A surface Mo atom (bonded to O and 10 Mo, and to O of the adsorbate; 1.1 Å below the adsorbate-free surface's top heavy atom; one of 2 alike) beside intact adsorbed OH on Mo(110) slab with a p(2×1) array of O adatoms in threefold-coordinated hollows (½ monolayer) (coverage = 0.89/nm2) was studied in r2SCAN+rVV10, where its Mo-O bond distance equals 2.07 Å, its lower end of the Mo–Mo bond-length range equals 2.60 Å, its largest bond length d(Mo–Mo) equals 3.24 Å and its surface–adsorbate Mo–O bond length equals 2.23 Å.